Computed values

the reaction MoCl4(g) + 4 HI(g) → Mo(s) + 2 I2(g) + 4 HCl(g) | CCSD(T) with measured sublimation enthalpies | heat of reaction at 298 K (ΔH) -0.22 eV
reaction Ru(cod)(CO)3(g) + 4 N2H4(g) → Ru(s) + 8 HCN(g) + 3 CO(g) + 10 H2(g), cod: 1,5-cyclooctadiene | ωB97M(2) with measured sublimation enthalpies (remark: the same calculation in ωB97M-V missed its lab check) | heat of reaction at 298 K (ΔH) 8.24 eV